Calculated properties

| Compound | Symmetry | System | experiment | Method | Remark | Result |
|---|---|---|---|---|---|---|
| hexagonal Ta5NbN6 | P-62m | (10-10) surface, 13.5 Å film | - | DFT-PBE | - | E_vac − EF 4.69 eV |
| tetragonal Lu6ZnSnC2 | P4/mmm | point defect B_C, 1 in 6 | - | DFT-PBEsol | - | unit-cell parameter a 4.700 angstrom; c lattice constant 9.447 angstrom; average distance from the dopant site to its 6 nearest neighbors 2.387 angstrom; change in cell volume per atom 1.394 % |
| monoclinic GeSiO4 | P21/c | (001) surface, 9.3 Å film | - | PBE0@PBE | - | conduction band minimum below the vacuum level 3.66 eV |
| monoclinic Ga3B3AsSb5 | Cm | - | - | DFT (LDA) | - | density 5.979 g/cm^3; mean nearest-neighbor separation 2.287 angstrom; unit-cell parameter a 20.27 angstrom; b-axis length 3.909 angstrom; c lattice constant 6.866 angstrom; β angle of the conventional unit cell 109.1 deg |
| beta-MoB2 | R-3m | - | MoB2 (phase not stated): formation enthalpy = -23 kcal/mol, or -0.332 eV/atom (298 K) | DFT (LDA) | doubtful: it includes the strain energy of another functional's geometry | E_form -0.49 eV per atom |
| hexagonal Nb3VN4 | P-6m2 | (11-20) surface, 5.8 Å film | - | MACE-MPA-0 (machine-learned potential) | - | γ_surf 2.07 J/m^2 |
| monoclinic Ge9Sn2Si | Cm | - | - | PET-OMAD-S (machine-learned potential) | - | bulk modulus K 59 GPa |
| rhombohedral ScInN2 | R-3m | point defect v_N[0], 28-atom cell, from the pure elements | - | PET-OMat-S (machine-learned potential) | - | E_f 2.27 eV |
| rutile MnF2 | P42/mnm | point defect Ga_Mn, 1 in 8 | - | DFT (r2SCAN) | - | calculated ε(lowest unoccupied) − ε(highest occupied) 0.171 eV |
| delta-Ni2Al3 | P-3m1 | - | - | DFT-PBE | - | density of states within about 0.2 eV of the Fermi energy 0.269 states/eV per atom |
| BiOCl | - | sheet | - | HSE06@PBE | - | ionization potential 8.02 eV |
| Ga5PAs4 | Cm | neutral As vacancy (site 1 of 4), 30-atom cell | - | DFT (LDA) | - | calculated ε(lowest unoccupied) − ε(highest occupied) 0.000 eV |
| rhombohedral InGaN2 | R-3m | (11-20) surface, 6.3 Å film | - | MACE-MPA-0+D3(BJ) (machine-learned potential) | - | γ_surf 1.69 J/m^2 |
| trigonal CdHgTe2 | P3m1 | point defect Ga_Hg, 1 in 9 | - | DFT (LDA) | - | unit-cell parameter a 4.564 angstrom; c lattice constant 7.390 angstrom; average distance from the dopant site to its 4 nearest neighbors 2.673 angstrom; change in cell volume per atom -0.309 % |
| trigonal PbSiC2 | P3m1 | - | - | HSE06@PBE | - | calculated band gap 1.55 eV |
| Td-WTe2 | - | sheet, 3 layers | - | r2SCAN+SOC | - | density of states within about 0.2 eV of the Fermi energy 0.166 states/eV per atom |
| monoclinic RbAgHfTe3 | P21/m | (010) surface, 4.2 Å film | - | DFT-PBEsol | - | ionization potential 5.23 eV |
| tetragonal WGeSi | I4mm | vanadium-for-tungsten substitution, 1 in 9 | - | DFT-PBE | - | ΔE_sub -0.56 eV |
| Sr4Sb4BiP3 | I4mm | - | - | DFT (r2SCAN) | - | density of states within about 0.4 eV of the Fermi energy 0.229 states/eV per atom |
| rhombohedral CoAuTl2Al2 | R-3m | (11-20) surface, 6.3 Å film | - | DFT-PBE | - | mean nearest-neighbor separation 2.547 angstrom; slab thickness d between the centres of the outermost atoms 5.177 angstrom; closest atom–atom distance 2.307 angstrom |
| trigonal ReW2O9 | P-3m1 | - | - | MACE-MPA-0 (machine-learned potential) | - | polycrystalline shear modulus in the Voigt-Reuss-Hill approximation 111.0 GPa; Young's modulus (Voigt–Reuss–Hill average) 282.0 GPa; largest normal-mode wavenumber at the simulation cell's Brillouin-zone center 989.2 cm^-1; ΔH_mix relative to ReO3 (Pm-3m) and WO3 (Pm-3m) 13.97 meV atom⁻¹; Poisson's ratio νH in the Hill approximation 0.270; polycrystalline longitudinal sound velocity 7.178 km/s |
| trigonal Zr3TaAl2C2 | P3m1 | point defect B_C (next to 6 Zr), 1 in 8 | - | DFT-PBEsol | - | ΔE_sub 1.47 eV |
| trigonal B4N2PAs | P3m1 | (11-20) surface, 5.9 Å film | - | DFT-PBE | doubtful: the cells may differ in a second way, such as a distortion that only some of them made, so their differences needn't come from the stated change | γ_surf -1.58 J/m^2 |
| rhombohedral ScAsSe2Te | R3m | - | - | PBE+D3(BJ) | - | atomic volume 24.0 Å³ per atom |
| tetragonal Ba2SO | P4/mmm | - | - | DFT-PBEsol | - | atomic volume 27.0 Å³ per atom |
| rhombohedral PdFe | R-3m | (11-20) surface, 5.4 Å film | - | DFT-PBE | - | mean nearest-neighbor separation 2.523 angstrom; slab thickness d between the centres of the outermost atoms 4.096 angstrom; closest atom–atom distance 2.442 angstrom |
| Au3Li | Pm-3m | Pd substituting for Li, 12.5% Pd | - | revPBE | doubtful | density of states within about 0.4 eV of the Fermi energy 0.284 states/eV per atom |
| cubic Co3Ag | Pm-3m | - | - | EAM (force field) | - | bulk modulus K 160 GPa |
| cubic Mg3ZnO4 | Pm-3m | point defect Al_Zn, 1 in 4 | - | PW91 | doubtful | total spin magnetic moment of the cell 0.341 Bohr magnetons; maximum site-projected spin moment 0.041 Bohr magnetons |
| rhombohedral Pb5Sb | R32 | point defect v_Pb[0] (next to 10 Pb and 2 Sb), 24-atom cell, Pb-rich | - | optB88-vdW | doubtful: it includes the strain energy of another functional's geometry | E_f 0.12 eV |
| hcp Ni | P63/mmc | (0001) surface, 14.3 Å film | Ni (Fm-3m): mean surface energy = 1.86 J/m² | DFT-PBE | - | γ_surf 1.84 J/m^2 |
| CaO | - | (001) surface, 4.8 Å film | CaO (Fm-3m): mean surface energy = 1.31 J/m² (heat of solution) | DFT (LDA) | - | γ_surf 0.87 J/m^2 |